Task: estimate the HSE06 hybrid DFT result for a threefold-coordinated C atom (Si_3≡C•) near the interface of SiO2 on polar 4H-SiC faces (at a depth of 0.9 Å in 4H-SiC, measured from interface 2 between its C face (000-1) and SiO2) (remark: one site in one model).
Answer: total spin magnetic moment (q = 0) 1 μB, d(C–Si), shortest bond of the C atom, q = 0 1.837 Å, atomic charge of C in the intrinsic atomic orbital basis, charge state 0 -0.82 e and largest atomic Hirshfeld spin population, on C, charge state 0 0.60 μB